First-principles data

Calculations on V2H [C2/m] (+1.5% biaxial strain in the (001) plane) with PBE yield a density of states within about 0.2 eV of the Fermi level of 0.731 states/eV per atom, a mean Fermi velocity of 3.301 10⁵ m/s, an energy relative to the unstrained cell of 3.226 meV/atom and a mean in-plane stress, positive in tension of 4.030 GPa.

Calculations on NiPdCo [P3m1, #156] with PBE yield a density of states within about 0.2 eV of the Fermi level of 1.274 states/eV per atom, a mean Fermi velocity of 2.916 10⁵ m/s, a spin polarisation near the Fermi level of -72.87 % and a largest spin moment on one atom of 1.865 μB.

Calculations on Cu₆NBr₃ [Fm3̄m, #225] with PET-OMat-S (machine-learned potential) yield a longitudinal speed of sound in a polycrystal of 3.212 km/s, a transverse speed of sound in a polycrystal of 0.974 km/s and an elastic Debye temperature of 127.3 K.

With PBEsol+U, we obtain for γ-CuI [F4̄3m, #216] (at 2 GPa) a calculated band gap of 1.80 eV. Experimentally, CuI (F-43m) at ambient pressure has a band gap of 2.94 eV (300 K, direct).

Calculations on HgMnBa₂S₄ [P4/mmm, #123] (spins alternating (001) planes) with HSE03 yield a calculated band gap of 0.00 eV.

Calculations on AlGaIn₂O₆ [P6̄m2, #187] (+1.6% uniaxial strain along [0001]) with optB88-vdW yield a hole mass (harmonic mean over directions) of 1.931 m_e.

Calculations on CsSi [I41/acd] (+2.25% biaxial strain in the (100) plane, other dimensions held) with PBEsol yield a mean distance to the nearest neighbour of 3.073 Å, a shortest distance from Si to its first shell of neighbours of 2.431 Å and a longest distance from Si to its first shell of neighbours of 2.443 Å.

With PBE, we obtain for CuPt-ordered In₂AsSb a formation energy of -0.16 eV per atom.

With r²SCAN, we obtain for MoTaCSi [R3m, #160] (-0.8% biaxial strain in the (0001) plane) a volume of 13.5 Å³ per atom.

Calculations on TaScO₄ [Pnc2, #30] with PBEsol yield a lattice constant a of 5.124 Å, a lattice constant b of 4.772 Å, a lattice constant c of 5.665 Å, a density of 6.950 g/cm³, a mean distance to the nearest neighbour of 1.949 Å and a shortest distance from O to its first shell of neighbours of 1.915 Å.

Calculations on Ge₇Si₅ [Cm, #8] (-1.2% biaxial strain in the (001) plane) with LDA yield a calculated smallest direct gap of 0.543 eV.

Calculations on TiZr₂HfO₈ [P4̄2m, #111] (at 10 GPa) with PBEsol yield a volume of 10.3 Å³ per atom.

Calculations on Ni₂Ge₃ [P3̄m1, #164] with PBEsol yield a formation energy of -0.13 eV per atom.

Calculations on AlGaSc₂O₆ [P6̄m2, #187] (-3.6% biaxial strain in the (11-20) plane) with PBEsol yield a strain normal to the (11-20) plane of 3.934 %.

With GFN1-xTB (tight binding), we obtain for Ti₂W₂S₃Se₅ [P3m1, #156] a volume of 18.0 Å³ per atom.

With PBE, we obtain for Pb2SnTiO6 [Pmm2] (+2.25% shear strain between [100] and [001]) (remark: doubtful) a hole mass (harmonic mean over directions) of 0.691 m_e.